DFT results

According to r²SCAN ΔSCF on r²SCAN+rVV10 geometries, a surface O atom (bonded to H and Hf, and to Cr of the adsorbate; accepting an H bond from O; 0.1 Å above the adsorbate-free surface's top heavy atom) beside the adsorbed product of the step Cr(CO)6 → Cr(CO)5* + CO on hydroxyl-covered monoclinic HfO$_2$($\bar{1}$11) with OH densities of 2.3 nm⁻² (terminal) and 2.3 nm⁻² (bridging) (coverage 0.76 per nm²) (remark: its lab check passed, but had no case like this; the product may have lower forms) has a BE(O 1s) relative to E$_{vac}$ of the surface prior to adsorption (single-line experimental calibration) of 536.49 eV, an O 1s binding energy shift relative to the substrate peak of 1.28 eV, an O 1s initial-state shift vs. the substrate line of 0.59 eV and an O 1s core-level shift from the substrate line (final-state part only) of 0.69 eV.

According to PBEsol ΔSCF on r²SCAN+rVV10 geometries, a surface O atom (bonded to Al, and to Si of the adsorbate; 0.1 Å below the adsorbate-free surface's top heavy atom) beside the adsorbed product of the step O-H* + SiH(NMe2)3 → O-SiH(NMe2)2* + HNMe2 on α-Al$_2$O$_3$(0001) after hydroxylation, with 5.1 OH/nm² in terminal and 5.1 OH/nm² in bridging positions (coverage 0.73 per nm²) (remark: its lab check passed, but had no case like this; the product may have lower forms) has a BE(O 1s) relative to E$_{vac}$ of the surface prior to adsorption (single-line experimental calibration) of 536.54 eV and an O 1s binding energy shift relative to the substrate peak of 0.03 eV.

At the HSE06 ΔSCF on r²SCAN+rVV10 geometries level, an O atom (bonded to Si of the surface; accepting 2 H bonds from N) of reacted O2 (split into O (on Si) and H2NO (with NH2 from the slab, with no bond to the surface)) on β-Si$_3$N$_4$(10$\bar{1}$0) surface with 4.5 NH$_2$ and 4.5 NH groups per nm² (coverage 0.76 per nm²) (remark: its lab check passed, but had no case like this; other products may be lower; less sure, as electrons probably drifted into a level that the hole pulls down) shows a BE(O 1s) relative to E$_{vac}$ of the surface prior to adsorption (single-line experimental calibration) of 533.49 eV.

According to PBEsol ΔSCF on r²SCAN+rVV10 geometries, a surface O atom (bonded to 2 Zr, and to Al of the adsorbate; level with the adsorbate-free surface's top heavy atom) beside intact adsorbed AlCl3 on bare, unpassivated ($\bar{1}$11) surface of the monoclinic polymorph of ZrO$_2$ (coverage 0.75 per nm²) (remark: its lab check passed, but had no case like this; at best metastable, as a reacted form is lower) has a BE(O 1s) relative to E$_{vac}$ of the surface prior to adsorption (single-line experimental calibration) of 535.44 eV and an O 1s binding energy shift relative to the substrate peak of 0.10 eV.